Computed values

* Ta3WMo4N4 in P4mm, tetragonal: GGA-PBE (remark: doubtful: it includes the strain energy of another functional's geometry) formation energy -0.6 eV per atom
* B1 HfN: GGA-PBE density of states within about 0.2 eV of the Fermi energy 0.314 states/eV per atom, average v_F 10.63 10⁵ m/s
* TiSi in Cmmm, orthorhombic, (001) biaxial strain, ε = +3%: PW91 theoretical E_g 0.0 eV; vs lab value: unstrained TiSi (Pnma): band gap = 0 eV (metallic, no gap)
* La4BiSb3 in Pm-3m: PBE+D3(BJ) formation energy -1.2 eV per atom
* Ti6IrAg in Pm-3: WC theoretical E_g 0.0 eV
* MnFe in Pm-3m: GGA-PBE density of states within about 0.2 eV of the Fermi energy 1.189 states/eV per atom, average v_F 2.969 10⁵ m/s, spin polarisation in the vicinity of the Fermi level 50.56 %, isotropic shear modulus μ (Hill approximation) 96.48 GPa, polycrystalline Young's modulus (Hill) 253.3 GPa, c11 287.5 GPa
* La2OSe2 in P21/c, monoclinic, (001) biaxial strain, ε = +0.8%: PET-MAD-S 1.6 (machine-learned potential) ΔE vs. the undeformed cell 0.914 meV/atom, average in-plane stress (tensile positive) 0.731 GPa
* RbK2Mn3F9 in P63/mmc: r²SCAN maximum spin magnetic moment on a single atom 4.590 Bohr magnetons
* Cu4AlGa3O8 in P-3m1, trigonal: GGA-PBEsol electron band mass 0.55 m_e
* Ga5AlP6 in Cm, monoclinic, under uniaxial strain of -3% in the [010] direction: PET-MAD-S 1.6 (machine-learned potential) cell volume per atom 20 Å³ per atom
* zinc-blende SiGe: LDA formation energy 0.0 eV per atom
* SrCa6Cd in P4/mmm, tetragonal, (001)-plane biaxial strain: +1.6%, cell clamped out of plane: GGA-PBEsol theoretical E_g 0.0 eV